## Cu2InGaSe2Te2 in C2
HSE06 results
theoretical smallest direct gap: 1.010 eV

## Sn₂VTi₂S₁₀ in C2/m, 2D form, 2 layers thick
LDA results
theoretical band gap: 0.00 eV

## ZnS₂C₂O₆F₆ in R-3, 2D form, 1L
rVV10 results
cleavage energy: 0.17 J/m²

## Sb₄SeTe₅(100) slab in Imm2, film thickness 6.5 Å
WC results
remark: doubtful: it includes the strain energy of another functional's geometry
surface energy: 0.34 J/m²

## Pb5S2Se3 in Immm, (100) surface, 8.5 Å film
LDA results
electron affinity: 3.73 eV

## Ga₃MnLa₃Ge₂(10-10) slab in P-62m, film thickness 18.7 Å
PBEsol results
remark: not the ground state
density of states within about 0.2 eV of the Fermi level: 0.643 states/eV per atom
spin polarisation near the Fermi level: -26.09 %
largest spin moment on one atom: 2.842 μB

## Al₂BPAs₂ in P3m1
r2SCAN results
transverse speed of sound in a polycrystal: 3.797 km/s
elastic Debye temperature: 469.5 K

## AlGaMgS₃Se in P1
r2SCAN results
volume: 22.9 Å³ per atom